compound & case & method & remark & ¹⁷O C_Q [MHz] & electric field gradient asymmetry parameter \\
\hline
low-density amorphous InGaZnO4 (4.75 g/cm³) & O atom (of a hydroxyl; neighbours Zn at 1.94 Å (which has 4 O), Zn at 2.13 Å (3 O), In at 2.17 Å (6 O); H at 0.972 Å; 0.97 Å from the defect) at interstitial H (charge -1; as a hydroxyl; nearest metals Zn at 2.4 Å, In at 2.5 Å, Zn at 2.5 Å, Zn at 2.9 Å and Ga at 3.1 Å) & r2SCAN & such values missed their lab check; a learned potential made the glass; metals trap two of the electrons, and in HSE06 such forms are almost never as stable as charge +1 & -6.11 & 0.47 \\